First-principles data

| Crystal | Symmetry | Theory | Remark | E_mix (ref. Cu2MoTe4 and Ag2MoTe4, both P-42m) [meV atom⁻¹] |
|---|---|---|---|---|
| Cu3AgMo2Te8 | #22 | r2SCANh | doubtful: it includes the strain energy of another functional's geometry | 0.501 |